First-principles data

PBEsol on HSE06 geometries gives the Mg(Hf)–La(Hf) complex in HfO2 in Pca2_1 (charge 0, spin 1/2, about C1 symmetry, nucleus: O with 2 Hf at 2.11 to 2.17 Å and 1 Mg at 2.46 Å, with the most spin) (remark: the electron may be partly the host's own) a ¹⁷O isotropic hyperfine coupling constant of -23.4 MHz, a uniaxial hyperfine constant b of the oxygen-17 nucleus (A∥ = a + 2b) of -88.4 MHz, a ¹⁷O quadrupolar coupling constant C_Q of -9.34 MHz and an integrated spin magnetization in the atom's Voronoi volume of 0.589 electrons.
HSE06 hybrid DFT gives the F(O)–C(Al) complex in α-Al2O3 in R-3c (charge +1, spin 1/2, about C1 symmetry, nucleus: F with 3 Al at 1.85 to 2.11 Å, part of the defect, 2.97 Å from the atom with the most spin) an integrated spin magnetization in the atom's Voronoi volume of 0.001 electrons.
r2SCAN meta-GGA predicts that the In(Ge)–In(Ge) complex in alpha-Ge (μ_tot(q = 0) = 0 μB, μ_tot(q = -1) = 1 μB) (remark: the pair isn't bound at some charges; such values missed their lab check) has a relaxation energy in charge state 0, from the equilibrium geometry of charge state -1 of 0.04 eV, a Huang-Rhys parameter for charge state 0, from the relaxed geometry of charge state -1 of 2.9, an effective mode energy in charge state 0, one-dimensional 0/-1 configuration coordinate of 13 meV, a relaxation energy in charge state -1, from the equilibrium geometry of charge state 0 of 0.10 eV, a Huang-Rhys parameter for charge state -1, from the relaxed geometry of charge state 0 of 5.8 and an effective mode energy in charge state -1, one-dimensional 0/-1 configuration coordinate of 17 meV.
detailed balance with unit sticking on optB88-vdW//rev-vdW-DF2 gives SiBr2I2 adsorbed on Si-terminated ZrSi2(021) (axes c < a < b) (remark: the same calculation in rev-vdW-DF2 missed its lab check on binding energies; some starts fell apart, so it may be short-lived) a base-10 logarithm of the desorption rate constant in s⁻¹ at 200 °C of 7.5, a base-10 logarithm of the desorption rate constant in s⁻¹ at 300 °C of 9.1 and a base-10 logarithm of the desorption rate constant in s⁻¹ at 400 °C of 10.2.